Computed values

SrAsF [Cmcm] by PBEsol (remark: without LO-TO splitting) → highest zone-center phonon frequency 290 cm-1
orthorhombic intermetallic CaAu5Pb2 [#71] by PBEsol → elastic Debye temperature 126.4 K